First-principles data

CuNbO3 (space group R3c) by PBE+D2 (remark: doubtful: it includes the strain energy of another functional's geometry) → formation energy -1.96 eV atom⁻¹
ordered Ti$_{0.5}$Zr$_{0.5}$Se$_2$ (space group Imma) by DFT-r2SCAN → formation energy -1.42 eV atom⁻¹
ordered PbHf$_{0.5}$Ti$_{0.5}$O$_3$ (space group P4/mmm) by DFT-PBEsol → formation energy -2.52 eV atom⁻¹
PtNiTe$_2$ (space group P$\bar{3}$m1) by DFT-PBE → formation energy -0.20 eV atom⁻¹
K$_4$RuIrO$_6$ (space group C2) by SevenNet-l3i5 (machine-learned potential) → formation energy -1.09 eV atom⁻¹
Mn$_5$PtNi$_4$ (space group P4/mmm) by SevenNet-0 (machine-learned potential) → formation energy -0.11 eV atom⁻¹
ordered Na$_{0.5}$Li$_{0.5}$BiO$_3$ (space group Cmmm) by MACE-MPA-0 (machine-learned potential) → formation energy -1.21 eV atom⁻¹
MgZn$_2$S$_3$ (space group Cm), ordered Cm structure by MACE-MPA-0 (machine-learned potential) → formation energy -1.01 eV atom⁻¹
NiPtAgAl (space group P4mm) by WC (remark: doubtful: it includes the strain energy of another functional's geometry) → formation energy -0.25 eV atom⁻¹
carbon dioxide (CO$_2$) (space group P6$_4$22) by DFT-r2SCAN → formation energy -0.67 eV atom⁻¹
InBN2 (space group P3m1) by DFT-PBEsol → formation energy 0.04 eV atom⁻¹
Cr$_4$CN$_3$ (space group Cmmm) by TPSS (remark: doubtful: it includes the strain energy of another functional's geometry) → formation energy -0.26 eV atom⁻¹
ZrMnSi$_2$ (space group Immm) by DFT-PBE → formation energy -0.70 eV atom⁻¹
Ba$_2$PbTi$_3$O$_9$ (space group P4/mmm) by MACE-MPA-0+D3(BJ) (machine-learned potential) → formation energy -3.04 eV atom⁻¹
La$_2$RuAlO$_6$ (space group Fm$\bar{3}$m) by DFT (LDA) → formation energy -3.09 eV atom⁻¹
TaW$_3$N$_4$ (space group Pmm2) by rSCAN (remark: doubtful: it includes the strain energy of another functional's geometry) → formation energy -0.52 eV atom⁻¹